[HSE06] O vacancy with added N near the amorphous SiO2/amorphous InGaZnO4 interface, 0.8 Å into the a-InGaZnO4 from interface 1 (remark: one site in one model; one charge is only metastable; the glass itself may hold the carrier; includes a wider rearrangement of the stack; an unsure charge correction; this method missed its lab check): ε(+5/+4) − E_VBM, a-InGaZnO4 = 3.00 eV
[HISS] O interstitial near the amorphous HfO2/amorphous InGaZnO4 interface, 6.9 Å from interface 2 inside amorphous InGaZnO4, coordinated by 1 In + 1 O + 1 Zn in the 0 charge state and by 1 Ga + 3 Zn in the -2 state (remark: one site in one model; a metastable level in HSE06; the glass itself may hold the carrier; includes a wider rearrangement of the stack; the same calculation in HSE06 missed its lab check): ε(0/-1) − E_VBM, a-InGaZnO4 = 2.86 eV
[HISS] interstitial O near the interface of amorphous Al2O3 on amorphous InGaZnO4, 6.0 Å into the amorphous InGaZnO4 from interface 2, bonded to 2 O at charge +2, bonded to 1 Ga + 3 In + 1 Zn at charge -2 (remark: one site in one model; a metastable level in HSE06; the glass itself may hold the carrier; the defect moves or rebonds away from this site; the same calculation in HSE06 missed its lab check): ε(0/-1) − E_VBM, a-InGaZnO4 = 2.88 eV